Simulation summary

(110) CaIn2SnBi2 surface (Pmc2_1), slab thickness = 12.7 Å by HISS (remark: doubtful: it includes the strain energy of another functional's geometry) -> surface energy 0.4 J/m2
Ti2Pd2InSb (Fdd2), point defect Pd_i^{0}, 24-site supercell by r²SCAN -> largest host-atom relaxation distance 0.123 Å
CoRuNi2Si2 (Pmn2_1) by PBEsol -> net magnetization 0.1 μB per atom
KCaAs (P4/nmm), point defect V_K^{0}, 24-site supercell by r²SCAN -> net spin magnetic moment per cell 1 μ_B, maximum spin magnetic moment on a single atom 0.234 μ_B
(101) La2Hf2O5Se2 surface (I4/mmm), slab thickness = 12.0 Å by HSE06 -> valence band maximum below the vacuum level 4.4 eV
Fe5Pt4 (I4/mmm) by EAM (force field) -> volume 13 Å3/atom
(11-20) Au3Cu surface (R-3m), slab thickness = 8.5 Å by r²SCAN -> workfunction 4.9 eV
L12 Ni3Ge by LDA -> DOS within ~0.4 eV of EF 0.692 states/eV per atom
USOCl2 (R3m) by rVV10 (remark: doubtful) -> effective mass of electrons 6.87 m₀
In5AlSb6 (P3m1), point defect S_Sb (site 4 of 6), 1 of 18 replaced by N12 -> calculated highest occupied to lowest unoccupied eigenvalue gap 0.000 eV
RbO2F2 (C2/m) by PBEsol -> lattice constant a 6.690 Å, lattice parameter b 4.400 Å, unit cell dimension c 6.940 Å, ρ 2.527 g/cm3, nearest-neighbor distance averaged over all atoms 1.810 Å, β (conventional cell) 90.04 deg
Rb2MoCl4Br2 (I4/mmm) by HISS -> calculated energy gap 2.2 eV
Nb2Mn3Ge (R-3m), neutral Ge-on-Nb antisite, 24-atom cell by LDA (remark: doubtful) -> net spin magnetic moment per cell 11.43 μ_B
TiV3 (P4/nmm), (001) surface, 12.5 Å film by BEEF-vdW -> workfunction 3.6 eV
SrScSb (I4/mmm), Hf substituting for Sc, 1 in 10 by r²SCAN+rVV10 -> DOS within ~0.4 eV of EF 0.988 states/eV per atom
(010) BeZnS2 surface (Cm), slab thickness = 3.6 Å by HSE06 -> calculated minimum direct energy gap 4.767 eV
NbMo2ReS8 (Pmm2), point defect N_S (next to 1 Mo and 2 Nb), 1 of 16 replaced by r²SCAN+D3(BJ)-ATM -> substitutional energy 1.5 eV
Si3C (R3), point defect V_Si^{0} (site 1 of 5), 48-site supercell by LDA (remark: doubtful: a label or description may not fit the structure that was computed) -> calculated maximum gap around the Fermi energy 0.460 eV, calculated highest occupied to lowest unoccupied eigenvalue gap 0.000 eV
(100) Sr2In3Bi2 surface (C2/m), slab thickness = 16.8 Å by LDA (remark: doubtful: it includes the strain energy of another functional's geometry) -> surface energy 0.6 J/m2
(100) V7Ru surface (I4/mmm), slab thickness = 6.3 Å by vdW-DF2 (remark: doubtful: it includes the strain energy of another functional's geometry) -> surface energy 2.2 J/m2
Y5Pd4In (P4/mmm) by PBEsol -> DOS within ~0.4 eV of EF 0.673 states/eV per atom
(11-20) Na6AsBi surface (P-6m2), slab thickness = 5.2 Å by HISS -> valence band maximum below the vacuum level 3.1 eV
(100) La2Pd2Sn surface (P4/mbm), slab thickness = 11.7 Å by HSE06 -> calculated energy gap 0.0 eV
HfSnS2Te2 (P-3m1) by rVV10 (remark: doubtful) -> DOS within ~0.4 eV of EF 0.252 states/eV per atom